DFT results

Calculations on the gallium self-interstitial in wurtzite GaN (P63mc, no. 186) (net charge +1 e) with r2SCAN yield a Bader charge of one Ga atom 2.7 Å from the defect center of 1.59 e, a ⟨q_Bader⟩ over 2 N atoms at 2.8 Å from the defect centre of -1.60 e, a Bader charge of one N atom 3.1 Å from the defect center of -1.60 e, a Bader charge of one Ga atom 3.5 Å from the defect center of 1.63 e, a Bader charge of one N atom 3.5 Å from the defect center of -1.60 e and a Bader charge of one N atom 3.6 Å from the defect center of -1.60 e. With r2SCAN, we obtain for the Σ5 (001) twist grain boundary in rock-salt ZrN (remark: not checked against measurements; the cut leaves faces that lie above the crystal's plain ones) a separation energy of 1.56 J/m2. Calculations on a pair of neutral Y and Mo atoms in vacuum (lowest state found, referenced to the free atoms) with scalar-relativistic LDA (remark: not checked against measurements) yield an energy relative to the separated atoms at R = 0.7 Å of 798.3 eV, an energy relative to the separated atoms at R = 0.8 Å of 493.4 eV, an energy relative to the separated atoms at R = 0.9 Å of 304.6 eV, an energy relative to the separated atoms at R = 1 Å of 188.0 eV, an energy relative to the separated atoms at R = 1.1 Å of 115.9 eV and an energy relative to the separated atoms at R = 1.2 Å of 71.42 eV. Calculations on gaseous CoCl2(OH) (name: dichloro(hydroxo)cobalt) with ωB97M-V//ωB97X-D3(BJ) (remark: not checked against measurements; not a one-electron transition, so may not be a spectrum's first strong band) yield a negative-ion vertical detachment energy of 4.47 eV. With r2SCAN molecular dynamics, we obtain for one impact of a neutral 15 eV Ar atom on clean Mo(110) surface (θi = 0° from the normal, aim point 0.1 Å off the topmost Mo, impact parameter b = 0.10 Å (top Mo) and 1.47 Å (Mo, 2.1 Å deep), T_slab = 0 K, depth = 0 at the topmost host atom, positive downward) (remark: one trajectory, not a mean) a slab kinetic energy at 1.3 fs of 0.00 eV, a slab kinetic energy at 8.9 fs of 0.00 eV, a slab kinetic energy at 16.6 fs of 0.00 eV, a slab kinetic energy at 24.3 fs of 0.01 eV, a slab kinetic energy at 35 fs of 2.41 eV and a slab kinetic energy at 55.1 fs of 6.46 eV. Calculations on a 3C-SiC crystal (F-43m) with 3.0×10²¹ aluminum atoms per cubic centimeter incorporated on 6.25% of its silicon sites (non-SOC calculation, ordered array of neutral impurities, host at its undoped r2SCAN lattice constants) with LAK on r2SCAN geometries (remark: the same calculation in HSE06 missed its lab check) yield a computed bandgap shift of the undoped host with the same number of holes and a uniform compensating background of 0.082 eV, an optical mass of the pristine host at the same hole density with compensating jellium of 0.742 m_e and a bare plasma frequency ωp of the pristine host at equal hole density in a uniform neutralising background of 2.37 eV. With LAK on r2SCAN geometries, we obtain for an O atom (bonded to 3 Ga; 2.88 Å from the defect) at an O vacancy (charge 0; the missing O was bonded to 2 Ga and 1 Zn; nearest metals Zn at 1.6 Å, Ga at 1.6 Å, Ga at 1.6 Å, Ga at 3.1 Å and Ga at 3.3 Å) in amorphous In-Ga-Zn oxide (In:Ga:Zn = 1:2:1) (remark: such values missed their lab check; a learned potential made the glass) a C_Q(¹⁷O) of 5.49 MHz. Calculations on the gas-phase silylation reaction WCl5 + SiH2Cl2 → W(SiHCl2)Cl4 + HCl with ωB97X-D3(BJ) yield an interatomic distance R(W-Si) of the newly created bond in the first product of 2.49 angstrom, a Mayer bond order (MBO) of the newly formed W–Si bond in the first product of 0.86, a q_Hirshfeld(W) in product 1 of 0.36 e, a newly formed H–Cl bond distance in product 2 of 1.28 angstrom and a BO_Mayer(H–Cl) of the new bond in product 2 of 0.99. Calculations on gaseous W(CO)4(N2)⁺ (doublet, cation of: tetracarbonyl(dinitrogen)tungsten) with ωB97X-D3(BJ) yield a highest Hirshfeld spin population on one carbonyl ligand of 0.12 and a Hirshfeld spin population on the dinitrogen ligand of 0.04. With binary-encounter-Bethe (BEB) theory on Hartree-Fock orbitals with an ωB97M-V threshold, we obtain for gaseous ZnCl2(C2H4) (name: dichloro(ethylene)zinc) (remark: not checked against measurements) a total cross section for ionization by electron impact at 12 eV of 0.165 Å², a total cross section for ionization by electron impact at 15 eV of 1.77 Å², a total cross section for ionization by electron impact at 20 eV of 4.81 Å², a total cross section for ionization by electron impact at 30 eV of 9.06 Å², a total cross section for ionization by electron impact at 50 eV of 12.7 Å² and a total cross section for ionization by electron impact at 70 eV of 13.5 Å². With LAK on r2SCAN geometries, we obtain for an O atom (bonded to 2 In and 1 Ga; 3.06 Å from the defect) at an O vacancy holding two H (charge +2; as one H on metal and a hydroxyl; the missing O was bonded to 2 In and 1 Ga; nearest metals In at 2.1 Å, In at 2.4 Å, Ga at 2.4 Å, Ga at 3.2 Å and Zn at 3.5 Å) in a-In–Ga–Zn–O with cation ratio In:Ga:Zn = 3:1:2 (remark: such values missed their lab check; a learned potential made the glass) a C_Q(¹⁷O) of 5.25 MHz. Calculations on gaseous Sn(CH2SiMe3)Cl2 (name: dichloro(trimethylsilylmethyl)tin) with ωB97M-V//ωB97X-D3(BJ) (remark: not checked against measurements) yield an AIE of 7.31 eV. Calculations on the band of the O-H stretch of hydrogen-bonded OH bonded to two Al (the lower in wavenumber of 2 such; one mode per cell) at the reacting site after the step O-H* + Hf(OMe)4 → O-Hf(OMe)3* + MeOH on hydroxylated α-Al2O3(0001) with a bridging OH density of 15.3 nm⁻² (cell covering 1.4 square nanometres) with PBEsol (remark: not checked against measurements; the product may have lower forms) yield an out-of-plane IR intensity per cell of 290 km/mol. Calculations on monoclinic (P21/c) HfO2 with Mg on 3.12% of the cation sites and compensating vacancies on 1.56% of the O sites (clamped to the polar phase's (001) plane at -2% biaxial strain, in its own lowest orientation, one quasi-random Hf31MgO63 cell) with HSE06 on r2SCAN+rVV10 geometries (remark: not checked against measurements) yield a computed band-gap energy (counting any defect levels) of 5.61 eV. With transition-state theory on r2SCAN+rVV10, we obtain for HfCl4 adsorbed on a full inhibitor layer of benzoic acid (bound by PhCOOH + NH2* → C7H5O2* + NH3; 4.3 per nm²), less one molecule per cell, on amorphous Si3N4 with 4.3 NH2 and 4.3 NH per nm² (1.16 nm² cell) (remark: not checked against measurements; one patch of a glass that a learned potential made; the slab has a lower form; with estimated vibrations) an Arrhenius parameter Ea of molecular desorption at 250 °C of 0.49 eV, a base-10 logarithm of the Arrhenius A factor for non-dissociative desorption in s⁻¹ at 250 °C of 16.5, a log10 of the rate coefficient for molecular desorption in s⁻¹ at 150 °C of 10.6, a log10 of the rate coefficient for molecular desorption in s⁻¹ at 250 °C of 11.7 and a log10 of the rate coefficient for molecular desorption in s⁻¹ at 350 °C of 12.5. Calculations on the gas-phase dissociative electron attachment e⁻ + nPrCOOH → CH3CH2CH2CO⁻ + OH (parent molecule: butyric acid) with CCSD(T)//ωB97X-D3(BJ) (remark: not checked against measurements) yield a reaction threshold energy from thermochemistry at 0 K of 4.19 eV. Calculations on the removal of one surface atom as HfF4(g) on rearranged form of fluorinated monoclinic HfO2(-111), with F, after replacing 0.8 O per nm² by 2 F each (1.31 nm² cell) with r2SCAN+rVV10 (remark: not checked against measurements; a rebuilt layer, which a real surface needn't reach; an upper bound) yield an energy cost of removal at the easiest site found, with any ligands abstracted from the surface of 2.74 eV. Calculations on boron on a lattice site adjacent to boron on a lattice site in diamond (C) (charge-state-specific ground-state geometry) with HSE06 yield a relaxation volume ΔV_rel of the 0 charge state of 4.3 Å^3, a strain derivative of the formation energy in charge state 0 under tensile biaxial strain in the (001) plane of -223 meV/%, a rate of change of the formation energy with uniaxial-stress tensile strain along [110], q = 0, lowest value over orientations of -137 meV/% and a dE_f/dε for uniaxial stress ∥ [110] (ε > 0 in tension, q = 0, max. over orientations) of -84 meV/%. With r2SCAN+rVV10, we obtain for the etch step *AlF2 + HCl(g) → *AlF2-Cl + H (on 1 N) (HCl splitting its H-Cl bond) on AlN(0001), with three F for every four top Al atoms (simulation cell with a 1.00 nm² cross-section parallel to the surface) (remark: not checked against measurements; the polar slab has an unscreened field) an adsorption energy E_ads prior to reaction, with negative values for exothermic adsorption of -1.29 eV. With PBE0-D3(BJ)//ωB97X-D3(BJ), we obtain for the gas-phase dissociative electron attachment e⁻ + SnMe3(OPh) → SnMe2(OPh)⁻ + CH3 (remark: not checked against measurements) a reaction threshold energy from thermochemistry at 0 K of 0.55 eV. With r2SCAN on HSE06 geometries, we obtain for B on Si's site next to C on O's site in alpha-quartz SiO2 (P3221) (charge -1, spin 1, about C1 symmetry, nucleus: O with 2 Si at 1.60 to 1.63 Å, 2.78 Å from the atom with the most spin) a quadrupolar coupling constant χ of oxygen-17 of -5.03 MHz and a local spin population from Voronoi analysis of 0.034 electrons. With HSE06 on r2SCAN+rVV10 geometries, we obtain for 4H-SmScO3 (P31c, stress-free) (remark: not checked against measurements; the 4H hexagonal cell's phonons weren't tested; 4f levels left out) a computed band-gap energy of 5.57 eV. With dielectric-dependent range-separated hybrid r2SCAN, we obtain for a V_Mo substitution paired with a neighbouring Te vacancy in unsupported monolayer 2H-MoTe2 (remark: such values missed their lab check) a double acceptor level (−1/−2) above Ev of 1.66 eV, a double acceptor level (−1/−2) below Ec of 0.25 eV and a Fermi-level position of the -1/-2 charge-state transition, with the vacuum level as zero of -3.74 eV. With r2SCAN ΔSCF on HSE06 geometries, we obtain for an O atom (bonded to 1 H at 0.98 Å, 1 Al at 1.84 Å and 1 Ga at 1.88 Å; bonded to the added H; 0.2 Å into the amorphous InGa3Zn2O8 from the interface) at an O vacancy with added 2 H (charge +4; 0.7 Å into the amorphous InGa3Zn2O8 from the interface) in a stack of amorphous Al2O3 film on amorphous InGa3Zn2O8 (remark: atoms' shifts narrowly missed their lab check; one small model of the interface; includes a wider rearrangement of the stack; the passivant doesn't stay bonded at the defect) an oxygen 1s binding energy minus its average over the interior of the amorphous InGa3Zn2O8 lacking the defect of 2.50 eV.